First-principles data

- a-Si0.9B0.1O0.466N0.99: r2SCAN+rVV10 (remark: a learned potential made the glass) ε∞ 3.49, relative permittivity εr (static) 7.09